Computed values

## NaSe in P63/mmc, Sb substituting for Se, 1 in 16
DFT (PBEsol) results
substitution energy: 1.5 eV

## KMo3Te3 in P63/m
DFT (r2SCAN) results
bulk modulus K: 30 GPa